Calculated properties

With PBE, we obtain for Zn₂SSe (space group Cm) (remark: doubtful: it includes the strain energy of another functional's geometry) a formation energy per atom of -0.75 eV/atom.
With PBE0, we obtain for CdHgZnS₃ (space group P3m1) (-3.6% biaxial strain in the (0001) plane) a theoretical minimum direct band gap of 1.935 eV.
With HSE06@PBE, we obtain for SrCa₂F₆ (space group I4/mmm) (+1.5% uniaxial strain along [100]) a theoretical VBM–CBM gap of 9.20 eV.
With PBEsol, we obtain for La₂NiMnS₆ (space group Fm3̄m) a density of 5.264 g/cm^3, an average nearest-neighbor distance of 2.434 Å, a lattice parameter a of 9.032 Å and an average nearest-neighbor distance at the 6-coordinate Ni site of 2.239 Å.
With PET-OMAD-S (machine-learned potential), we obtain for YInN₂ (space group C2/m) a bulk modulus K of 165 GPa.
Calculations on platinum monosilicide (space group Pm3̄m) (on the lattice of CoSi) with r2SCAN yield a near-Fermi-level density of states (DOS, window half-width ≈ 0.2 eV) of 0.200 states/eV per atom and an average electron speed at the Fermi level of 12.48 10⁵ m/s.
In the lab, unstrained AlP (F-43m) shows a zone-centre TO phonon of 54.6 meV, or 440 cm⁻¹ (300 K). Calculations on B3 aluminium phosphide (-1.6% biaxial strain in the (001) plane) with PBEsol+D3(BJ) (remark: without LO-TO splitting) yield a highest optical phonon frequency at Γ of 459 cm-1.
Calculations on Li₂NbPO₆ (space group R3) with LDA yield a theoretical VBM–CBM gap of 3.48 eV.